{"formula": "BH2 on Rh(211) precovered with C5HF6O2 (hfac) at 1.7 per nm²", "case": "1.78 nm² cell, hfac: hexafluoroacetylacetonate", "xc": "rev-vdW-DF2", "remark": "the layer has a lower arrangement that the search missed; the search may have missed a lower arrangement of the layer", "shortest bond from adsorbate B to surface Rh [Å]": 2.08, "shortest bond from adsorbate H to surface Rh [Å]": 1.81, "longest B-H bond length within the adsorbate [Å]": 1.35}